Computed values

Task: estimate the MACE-MPA-0 (machine-learned potential) result for Al3PtHf3Si2 [P-62m].
Answer: formation energy per atom -0.78 eV/atom